First-principles data

| Compound | Case | Theory | Remark | ΔΔE_ads vs. clean surface (positive = weaker binding) [eV] |
|---|---|---|---|---|
| SiH3Cl/C54-TiSi2(111) (Si termination, F precoverage 15.4 nm⁻²) | simulation cell of 1.36 nm² in the surface plane | optB88-vdW//rev-vdW-DF2 | the same calculation in rev-vdW-DF2 missed its lab check on clean surfaces; the surface itself rearranges; the layer rearranges into a lower form than its reference; a pose with a barely broken bond is lower; an adsorbed state may be short-lived; the layer has a lower arrangement that the search missed; may include a further rebuilding of the surface | -0.02 |
| Ir(C5H7O2)(CO)2 adsorbed on Ir(211) with 2.2 preadsorbed B per nm² | 1.82 nm² cell, acac: acetylacetonate | r2SCAN+rVV10//rev-vdW-DF2 | the same calculation in rev-vdW-DF2 missed its lab check on clean surfaces; it binds differently on the clean surface | 1.08 |
| CH3CHOH adsorbed on Rh(111) precovered with 1.9 (MeCp) per nm² | 1.57 nm² cell | RPBE//rev-vdW-DF2 | the same calculation in rev-vdW-DF2 missed its lab check on clean surfaces; the clean surface's cell may differ in width | 0.29 |
| chd adsorbed on Mo(110) precovered with 2.3 acac per nm² | 1.75 nm² cell, acac: acetylacetonate, chd: 1,3-cyclohexadiene | r2SCAN+rVV10//rev-vdW-DF2 | the same calculation in rev-vdW-DF2 missed its lab check on clean surfaces; the layer has a lower arrangement that the search missed; the clean surface's cell may differ in width | 1.09 |
| CH3CHOH adsorbed on Ru(0001) precovered with 1.3 hfac per nm² | 1.59 nm² cell, hfac: hexafluoroacetylacetonate | rev-vdW-DF2 | this method missed its lab check on clean surfaces; the clean surface's cell may differ in width | -0.23 |
| Al(CH3CH(CH2)CH3)3 adsorbed on Al-terminated θ-CuAl2(001) precovered with 1.6 hfac per nm² | 1.83 nm² cell, hfac: hexafluoroacetylacetonate | optB88-vdW//rev-vdW-DF2 | the same calculation in rev-vdW-DF2 missed its lab check on clean surfaces; the surface itself rearranges; it may split as it lands; an adsorbed state may be short-lived; it binds differently on the clean surface | 0.20 |
| Al(CH3)2 adsorbed on Al-terminated RuAl(100) precovered with 3.1 (Cp) per nm² | 1.61 nm² cell | r2SCAN+rVV10//rev-vdW-DF2 | the same calculation in rev-vdW-DF2 missed its lab check on clean surfaces; an adsorbed state may be short-lived; the clean surface's cell may differ in width; it binds differently on the clean surface | 0.16 |
| Ni(CH2CHCH2)2 adsorbed on Cl-precovered (7.8 nm⁻²) Si-terminated NiSi2(111) | simulation cell of 1.15 nm² in the surface plane | r2SCAN+rVV10//rev-vdW-DF2 | the same calculation in rev-vdW-DF2 missed its lab check on clean surfaces; it may split as it lands; it binds differently on the clean surface | 2.54 |
| Al(CH3CH(CH2)CH3)3 adsorbed on Al/Ni-terminated NiAl(110) precovered with 1.8 acac per nm² | 1.64 nm² cell, acac: acetylacetonate | optB88-vdW//rev-vdW-DF2 | the same calculation in rev-vdW-DF2 missed its lab check on clean surfaces; an adsorbed state may be short-lived | -0.16 |
| RhCl on the Si-terminated RhSi(011) surface (MnP type, axes b < a < c) with a precoverage of 7.6 Cl per nm² | simulation cell of 1.58 nm² in the surface plane | RPBE//rev-vdW-DF2 | the same calculation in rev-vdW-DF2 missed its lab check on clean surfaces; the surface itself rearranges; the layer rearranges into a higher form than its reference, and a lower one may exist; an adsorbed state may be short-lived | 1.46 |
| SiH2Cl2 on silicon-terminated CoSi2(111) with a pre-existing 1,4-diisopropyl-1,4-diazabutadiene (iPr-DAD) coverage of 0.7 per nm² | 1.49 nm² cell, iPr-dad: 1,4-diisopropyl-1,4-diazabutadiene | RPBE//rev-vdW-DF2 | the same calculation in rev-vdW-DF2 missed its lab check on clean surfaces; the clean surface's cell may differ in width | 0.01 |
| MoOCl4 on the Si-terminated (112) surface of tetragonal MoSi2 bearing 3.2 N(CH3)2 species per nm² | simulation cell of 1.24 nm² in the surface plane | r2SCAN+rVV10//rev-vdW-DF2 | the same calculation in rev-vdW-DF2 missed its lab check on clean surfaces; the surface itself rearranges; it may split as it lands | 0.10 |
| SiHI2 adsorbed on Cl-precovered (9.1 nm⁻²) Si-terminated NbSi2(10-12) | simulation cell of 1.53 nm² in the surface plane | RPBE//rev-vdW-DF2 | the same calculation in rev-vdW-DF2 missed its lab check on clean surfaces; the surface itself rearranges; the layer rearranges into a higher form than its reference, and a lower one may exist; an adsorbed state may be short-lived; the layer has a lower arrangement that the search missed; the search may have missed a lower arrangement of the layer; may include a further rebuilding of the surface | 1.44 |
| adsorbed H2O on the mixed Ru/Si-terminated (110) surface of CsCl-type RuSi with a precoverage of 14.4 Si atoms per nm² | simulation cell of 0.97 nm² in the surface plane | rev-vdW-DF2 | this method missed its lab check on clean surfaces; it binds differently on the clean surface | 0.24 |
| Ni(tmeda)Cl2 adsorbed on Ni/Si-terminated NiSi(111) precovered with 2.6 N(CH3)2 per nm² | 1.54 nm² cell, tmeda: tetramethylethylenediamine | optB88-vdW//rev-vdW-DF2 | the same calculation in rev-vdW-DF2 missed its lab check on clean surfaces; an adsorbed state may be short-lived; it may split as it lands; it binds differently on the clean surface | 1.24 |
| SiH2Cl2 adsorbed on O-precovered (17.0 nm⁻²) Si-terminated Mo3Si(110) | simulation cell of 1.35 nm² in the surface plane | RPBE//rev-vdW-DF2 | the same calculation in rev-vdW-DF2 missed its lab check on clean surfaces; the surface itself rearranges; the layer rearranges into a lower form than its reference; it may split as it lands; an adsorbed state may be short-lived; the search may have missed a lower arrangement of the layer; may include a further rebuilding of the surface; it binds differently on the clean surface | 0.91 |
| CH3 coadsorbed with a pre-existing acetylacetonate adlayer (2.6 acac per nm²) on a Co/Si-terminated CoSi(100) slab | 1.56 nm² cell, acac: acetylacetonate | optB88-vdW//rev-vdW-DF2 | the same calculation in rev-vdW-DF2 missed its lab check on clean surfaces; the clean surface's cell may differ in width | 0.65 |
| SiH3 on the Si-terminated (112) surface of tetragonal WSi2 bearing 4.8 CH3 species per nm² | simulation cell of 1.24 nm² in the surface plane | rev-vdW-DF2 | this method missed its lab check on clean surfaces; an adsorbed state may be short-lived | 0.73 |
| SiH3SiH2 adsorbed on Ni-terminated δ-Ni2Si(100) (axes b < a < c) precovered with 22.9 Ni per nm² | 1.05 nm² cell | r2SCAN+rVV10//rev-vdW-DF2 | the same calculation in rev-vdW-DF2 missed its lab check on clean surfaces; may include the slab's own magnetism; a pose with a barely broken bond is lower; an adsorbed state may be short-lived; a bond is so stretched that an adsorbate may be little more than its pieces | 0.15 |
| SiH3SiH2SiH2* on Si-terminated TaSi2(10-12) precovered by CH3* at 7.9 nm⁻² | simulation cell of 1.53 nm² in the surface plane | rev-vdW-DF2 | this method missed its lab check on clean surfaces; the surface itself rearranges; the layer rearranges into a higher form than its reference, and a lower one may exist; an adsorbed state may be short-lived; the layer has a lower arrangement that the search missed | 1.75 |
| TaI5 adsorbed on I-precovered (5.7 nm⁻²) Al-terminated Al3Ta(110) | simulation cell of 1.4 nm² in the surface plane | RPBE//rev-vdW-DF2 | the same calculation in rev-vdW-DF2 missed its lab check on clean surfaces; an adsorbed state may be short-lived; it binds differently on the clean surface | 1.51 |